When one CH4 molecule in standard-density a-SiO2 network prepared by the bond-switch technique (at rest in the deepest energy well of a single cell, centered 3.25 Å from the closest atom of the undisturbed matrix, with a closest contact of 2.41 Å between H and O) is calculated with r2SCAN+rVV10 (remark: the glass is a bond-switching model), the harmonic vibrational frequency of the guest's 7th highest mode with the glass atoms frozen is 1320 cm^-1, the harmonic vibrational frequency of the guest's 8th highest mode with the glass atoms frozen is 1310 cm^-1, the harmonic vibrational frequency of the guest's 9th highest mode with the glass atoms frozen is 1310 cm^-1, the harmonic vibrational frequency of the guest's 10th highest mode with the glass atoms frozen is 190 cm^-1, the harmonic vibrational frequency of the guest's 11th highest mode with the glass atoms frozen is 160 cm^-1 and the harmonic vibrational frequency of the guest's 12th highest mode with the glass atoms frozen is 150 cm^-1.

When the reaction Cl* + H* → HCl(g) (recombinative desorption; both atoms leave one Si atom) with both atoms from the first of two neighbouring top atoms that aren't dimerised (SiH-Cl and SiH-H) on otherwise H-covered Si(001)-2×1 under +1.5% in-plane strain (2.44 nm² surface cell) is calculated with ωB97M-V//r2SCAN+rVV10 (remark: r2SCAN+rVV10 missed its lab check on barriers), the E_act is 2.98 eV and the Eb,rev referenced to the adsorbed products is 0.57 eV.

When the reaction CH3NHCH2CH* → CH3NCH2CH* + H* on Ni/Si-terminated NiSi(111) is calculated with rev-vdW-DF2 (remark: the surface itself rearranges; the barrier may be far too high, as the path may not begin at the reactant's lowest pose), the length of the breaking N-H bond in the transition state is 1.52 Å, the abs(ν_imag) at the TS, rigid slab is 1133 cm^-1, the net adsorbate charge at the transition state from Bader analysis is -1.69 e and the E_ZPE(TS) − E_ZPE(IS) is -0.24 eV.

We ran DFT-r2SCAN on the bcc Ta(110) / C11b MoSi2(110) junction (bottom layer named first, 7:3 surface-cell coincidence, residual strain ≤ 1.6%, close-packed rows at 6° to those of the preceding crystal) (remark: an idealized interface) and found that its Ta–MoSi2 interlayer spacing (Ta bottom, MoSi2 top) is 2.32 Å, its shortest Ta–Si bond across the interface of lower Ta and upper MoSi2 is 2.63 Å and its shortest Ta–Mo bond across the interface of lower Ta and upper MoSi2 is 2.73 Å.